DFT (PBEsol) run on orthorhombic Pb₂SnHgTe₄ (Cmmm) finished: average volume per atom = 31.3 Å³/atom
optB88-vdW run on tetragonal Mn₂CuNiSe₄ (P4̄2m) finished: D(E) averaged from about 0.2 eV below to about 0.2 eV above EF = 0.501 states/eV per atom, spin polarization P close to the Fermi level = 93.79 %, max. atomic spin moment ms = 3.426 μB
CAM-B3LYP run on monoclinic AgCNS, +2.25% shear strain between [100] and [010] finished: theoretical minimum vertical band gap = 6.827 eV
AM05 run on V2CSb (P63/mmc), on the lattice of Ti2CSb finished: D(E) averaged from about 0.2 eV below to about 0.2 eV above EF = 0.964 states/eV per atom